We ran DFT-r2SCAN on a Ba4Tb8Rh14Ir9(001) slab (P2/m) (another cut of the same face) and found that its surface energy per unit area is 0.96 J/m2.